Computed values

LuNbO4 (P2/c) / r2SCAN with HSE06 band edges (remark: only lower bounds) / depth of the n-type pinning level below EC 0.15 eV